Crystal; Space group; Functional; Computed band gap Eg [eV]
Ge₂MgS₅Sn; P3m1; rev-vdW-DF2; 0.15